Computed values

Calculations on WC (tungsten monocarbide) (I4₁md) (partner: Ni(001)) with DFT-r2SCAN yield a W_adh with Ni(001) (DFT, r²SCAN) of 4.86 J/m^2.